| crystal | symmetry | theory | result |
|---|---|---|---|
| monoclinic Lu2HgF8 | C2/m | r²SCAN | energy above competing phases 52 meV/atom |
| rhombohedral Mn2TiRuO6 | R3 | r2SCAN+U | energy above competing phases 47 meV/atom |
| monoclinic Al2Ta4O13 | C2/m | GGA-PBE | energy above competing phases 15 meV/atom |
| Sr2FeSbO6 | P21/c | r2SCAN+U | energy above competing phases -41 meV/atom |
| triclinic Hg2AlBr4 | P-1 | r2SCAN+D4 | energy above competing phases 1 meV/atom |
| NiRh2O4 | Imma | r2SCAN+U | energy above competing phases 48 meV/atom |
| monoclinic UB | C2/m | r²SCAN | energy above competing phases 52 meV/atom; states at Fermi level 0.85 per eV per atom |
| YC7I2 | C2/m | r2SCAN+rVV10 | energy above competing phases 51 meV/atom |
| CoRh2Zn | Fm-3m | r²SCAN | energy above competing phases 8 meV/atom; states at Fermi level 0.80 per eV per atom |
| BaHg3Tl | I-4m2 | r²SCAN | energy above competing phases 25 meV/atom |
| Bi3Ni4S3 | P21/m | r2SCAN+rVV10 | energy above competing phases 25 meV/atom; states at Fermi level 0.34 per eV per atom |
| CrVO3F | P21 | r2SCAN+U | energy above competing phases 7 meV/atom |
| monoclinic Li3Pd4In4 | Pm | r2SCAN+rVV10 | energy above competing phases 31 meV/atom; states at Fermi level 0.36 per eV per atom |
| monoclinic Lu3Ni2TaO9 | P21/c | r2SCAN+U | energy above competing phases 42 meV/atom |
| rhombohedral LiCuO2 | R-3m | r²SCAN | energy above competing phases 20 meV/atom |
| NaMnCd3P3 | R3m | r2SCAN+rVV10 | energy above competing phases 39 meV/atom |
| monoclinic Na2FeCrS4 | P2/m | r²SCAN | energy above competing phases 44 meV/atom |
| NiFe2O4 | P-1 | r2SCAN+U | energy above competing phases 27 meV/atom |
| YAgSn2Se4 | Cmmm | r2SCAN+rVV10 | energy above competing phases 48 meV/atom; states at Fermi level 0.00 per eV per atom |
| CoRuP | Pnma | r2SCAN+rVV10 | energy above competing phases -45 meV/atom; states at Fermi level 0.52 per eV per atom |
| Ga2AlTe3 | C2/m | r2SCAN+rVV10 | energy above competing phases -6 meV/atom |
| tetragonal YCu2Ga2 | I4/mmm | r²SCAN | energy above competing phases 9 meV/atom |
| CuFe2O2F4 | P21/c | r2SCAN+rVV10 | energy above competing phases 20 meV/atom |
| orthorhombic MgCoGa | Pnma | r²SCAN | energy above competing phases 134 meV/atom; states at Fermi level 0.52 per eV per atom |